{"compound": "tetragonal Cu-Ag compound Cu5Ag4(001) surface", "space_group": "I4/mmm, No. 139", "method": "r²SCAN", "surface energy per unit area [J/m²]": 1.0}
{"compound": "chalcopyrite magnesium germanium phosphide(001) surface", "method": "r²SCAN", "surface energy per unit area [J/m²]": 1.0}
{"compound": "monoclinic thallium scandium selenide Tl3ScSe3(20-1) surface", "space_group": "P2_1/m, No. 11", "method": "r2SCAN+rVV10", "surface energy per unit area [J/m²]": 0.3}
{"compound": "monoclinic barium palladium sulfide BaPd2S4(10-2) surface", "space_group": "P2_1/m, No. 11", "method": "r²SCAN", "surface energy per unit area [J/m²]": 0.7}
{"compound": "orthorhombic lutetium titanium oxide Lu2TiO5(100) surface", "space_group": "Cmcm, No. 63", "method": "r²SCAN", "surface energy per unit area [J/m²]": 0.9}
{"compound": "tetragonal Mn-Pd compound Mn2Pd3(107) surface", "space_group": "I4/mmm, No. 139", "method": "r²SCAN", "surface energy per unit area [J/m²]": 1.6}
{"compound": "Zr4FeN2", "space_group": "Cmcm", "system": "(021) surface", "method": "r²SCAN", "surface energy per unit area [J/m²]": 2.1}
{"compound": "trigonal Rh-Au compound Rh2Au(01-12) surface", "space_group": "P-3m1, No. 164", "method": "r²SCAN", "surface energy per unit area [J/m²]": 1.7}
{"compound": "orthorhombic calcium copper germanide CaCuGe2(110) surface", "space_group": "Cmcm, No. 63", "method": "r²SCAN", "surface energy per unit area [J/m²]": 0.8}
{"compound": "CdAlSbTe", "space_group": "R3m", "system": "(01-15) surface", "method": "r²SCAN", "remark": "may be polar", "surface energy per unit area [J/m²]": 0.6}
{"compound": "hexagonal Sc-Pt-In compound ScPtIn(20-21) surface", "space_group": "P-62m, No. 189", "method": "r²SCAN", "surface energy per unit area [J/m²]": 1.3}
{"compound": "orthorhombic barium copper sulfide BaCu2S2(012) surface", "space_group": "Pnma, No. 62", "method": "r²SCAN", "surface energy per unit area [J/m²]": 0.6}